Calculated properties

formula  symmetry  case  theory  remark  substitutional energy [eV]
ordered In0.5Ga0.5P  R-3m  In-site Cd, 1 of 8 replaced  HSE06  doubtful: it includes the strain energy of another functional's geometry  0.80